DFT results

the gas-phase ion-pair formation e⁻ + SiHI → SiI⁺ + H⁻ + e⁻ by PBE0-D3(BJ)//ωB97X-D3(BJ) (remark: not checked against measurements) → thermodynamic threshold (T = 0 K) 9.64 eV
the aqueous cleavage of the Ge-H bond of Ge(GeH3)2F-H (a cluster model of germanium) by HF, 3 further explicit waters, etchant at 1 mol/L, associative path by r2SCAN-D4/SMD//B3LYP-D4 (remark: this method missed its lab check; ωB97M-V's barriers for Ge and SiGe are far above those from measured etch rates) → activation free energy at 25 °C (largest rise from the reactants or any earlier minimum) 100.7 kJ/mol, log10 k (Eyring, per bond, k in s⁻¹, 25 °C, 1 M etchant) -4.9
2H-WSe2 (P6_3/mmc, No. 194), W monovacancy complexed with Se-site O (V_W–O_Se), 2H polytype, at the measured lattice, charge 0, Cs symmetry, local vibrational mode: the 2nd highest of 4, an asymmetric W-O-W stretch by DFT-PBEsol (remark: the ground state's spin is unsure) → harmonic frequency 451 cm^-1
product complex of the gas-phase ligand exchange Ir(acac)(CO)2 + AlI3 → IrI(CO)2 + Al(acac)I2, singlet; acac: acetylacetonate by ωB97X-D3(BJ) → distance between the Ir and O atoms whose bond is broken in the reaction 3.57 Å, Mayer bond order for the iridium–oxygen bond that undergoes cleavage in the reaction 0.00, distance between the Al and I atoms whose bond is broken in the reaction 4.53 Å, Mayer bond order for the aluminum–iodine bond that undergoes cleavage in the reaction 0.00, d(Ir–I) for the bond formed by the reaction 2.62 Å, Mayer bond order of the new Ir–I bond made by the reaction 0.75
gas-phase dissociative electron attachment e⁻ + AsH2Et → AsHEt⁻ + H by CCSD(T)//ωB97X-D3(BJ) (remark: not checked against measurements) → thermodynamic threshold (T = 0 K) 2.07 eV
the gas-phase dissociative ionization e⁻ + Si(nPr)(OMe)2 → Si(OMe)2 + nPr⁺ (rearranged) + 2 e⁻ by r2SCAN-D4//ωB97X-D3(BJ) (remark: not checked against measurements) → thermodynamic threshold (T = 0 K) 8.87 eV
dissociation of adsorbed SiHF3 into adsorbed SiF3 and H on the Ni/Si-terminated NiSi(111) surface by rev-vdW-DF2 (remark: this method missed its lab check) → barrier height from the adsorbed reactant to the transition state 0.37 eV, transition-state energy referenced to the vapor-phase reactant 0.13 eV
gas-phase dissociative ionization e⁻ + V(OiPr) → V⁺ + OiPr + 2 e⁻ by CCSD(T)//ωB97X-D3(BJ) (remark: not checked against measurements) → thermodynamic threshold (T = 0 K) 10.85 eV